Calculated properties

At the PET-OMat-S (machine-learned potential) level, Cu₂Sn (P4/nmm) shows a volume of 16.2 Å³/atom. At the MS-B86bl level, CaPtPb₂O₆ (Cmmm) (+4.5% uniaxial strain along [100]) shows a volume of 15.0 Å³/atom. At the BEEF-vdW level, ZnInGaTe₄ (I4̄) shows a volume of 34.0 Å³/atom. According to revPBE0, InAl2N3 (I-4m2) (+1% biaxial strain in the (001) plane) has a calculated smallest direct gap of 3.651 eV. According to DFT-PBEsol, RbZnI₃ (Cmc2₁) has a volume of 42.0 Å³/atom. According to DFT-r2SCAN, La₄IrIn₃ (Pmm2) has a density of 7.410 g/cm³, a mean distance to the nearest neighbour of 2.990 Å, a lattice constant a of 4.580 Å, a lattice constant b of 4.705 Å, a lattice constant c of 11.36 Å and a mean distance from the Ir site to its 9 nearest neighbours of 3.128 Å. According to DFT-HSE06, Ca₂HfZrSbP₃ (Pm) (at 1 GPa) has a volume of 22.4 Å³/atom. At the DFT-HSE06 level, WAuNi₂ (I4̄m2) (remark: without LO-TO splitting) shows a highest zone-center phonon frequency of 252 cm-1. At the DFT-PBEsol level, PdB₄ (R3̄m) shows a resistivity from phonons at 300 K (in the basal plane) of 21.59 μΩ cm, a resistivity from phonons at 300 K (along c) of 13.67 μΩ cm, an electron-phonon coupling constant λ of 0.450 and an electrons' mean free path at 300 K of 9.553 nm. According to SevenNet-0 (machine-learned potential), L12 AlCu₃ has a formation energy of -0.19 eV/atom. In the lab, AlCu3 (phase not stated) shows a formation enthalpy of -16.8 kcal/mol (298 K). At the AM05 level, KRbS (P6₃/mmc) shows a hole mass (harmonic mean over directions) of 0.745 m_e. At the DFT-PBEsol level, BaZnSi (P6₃/mmc) shows a formation energy of -0.40 eV/atom. According to PBEsol+D3, GaSeH (P1) (remark: without LO-TO splitting) has a highest zone-center phonon frequency of 3514 cm-1. At the PET-OMat-S (machine-learned potential) level, SrPtSn₂Si (I4mm) (remark: without LO-TO splitting) shows a highest zone-center phonon frequency of 354 cm-1. According to DFT (LDA), Mg2Zn2Se3Te (Pm) has a hole mass (harmonic mean over directions) of 0.273 m_e. At the BLYP level, PtCu3 (Pm-3m) (+3% uniaxial strain along [110], other dimensions held) (remark: without LO-TO splitting) shows a highest zone-center phonon frequency of 192 cm-1. According to DFT-PBEsol, In3AlSb4 (Pm) has a lowest optical phonon at the zone centre (negative if imaginary) of 28.51 cm⁻¹. According to r²SCAN+SOC, Y₃AuZn₂ (P4/mmm) has a density of states within about 0.2 eV of the Fermi level of 0.673 states/eV per atom. At the DFT-r2SCAN level, Hf₂Ta₂CN₃ (P3m1) shows a phonon-limited resistivity at 300 K of 64.2 μΩ cm. At the DFT-PBEsol level, Ce₂N₂S (P3̄m1) shows an elastic constant C33 of 186.6 GPa, an elastic constant C44 of 76.79 GPa, a Poisson's ratio (Hill average) of 0.282, a longitudinal speed of sound in a polycrystal of 5.650 km/s, a transverse speed of sound in a polycrystal of 3.112 km/s and an elastic Debye temperature of 399.8 K. At the r²SCAN+D3(BJ) level, In3Ga2As4P (Cm) shows a volume of 25.2 Å³/atom. According to DFT-PBEsol, Sr₂HfO₄ (Pbam) (remark: without LO-TO splitting) has a highest zone-center phonon frequency of 631 cm-1. At the DFT-HSE06 level, Mg₃CdGe₈ (R3̄m) shows a volume of 21.4 Å³/atom. According to DFT-PBEsol, LiTiRhSi (F-43m) has a calculated band gap of 1.03 eV. At the HISS level, TiOs2Sn (Fm-3m) shows a calculated band gap of 1.02 eV. According to DFT-PBEsol, Ba₅SrZrO₈ (Immm) has a hole mass (harmonic mean over directions) of 0.933 m_e, a shear modulus (Hill average) of 43.75 GPa, a Young's modulus (Hill average) of 111.6 GPa, a highest zone-centre vibration of the computed cell of 543.1 cm⁻¹, an energy of mixing from Sr6ZrO8 and Ba6ZrO8 in the Fm-3m structure of 10.81 meV/atom and a Poisson's ratio (Hill average) of 0.275. At the DFT-HSE06 level, Ta4Au (I4/m) shows a density of states within about 0.4 eV of the Fermi level of 0.663 states/eV per atom. At the DFT-r2SCAN level, Mg₂MoO₅ (Cmcm) shows a mean electron effective mass of 1.41 m_e. According to M06-SX, YPt₂Li (I4/mmm) has a calculated band gap of 0.00 eV. According to DFT-PBEsol, BaCa₂MgSi₂O₈ (P3̄) (remark: without LO-TO splitting) has a highest zone-center phonon frequency of 984 cm-1. At the DFT-HSE06 level, RbKAg₂Te₂ (P3̄m1) shows a formation energy of -0.78 eV/atom. At the rVV10 level, HfTeSe (C2/m) (-0.75% biaxial strain in the (100) plane) shows a density of states within about 0.2 eV of the Fermi level of 0.134 states/eV per atom, an energy relative to the unstrained cell of 1.055 meV/atom and a mean in-plane stress, positive in tension of -0.742 GPa.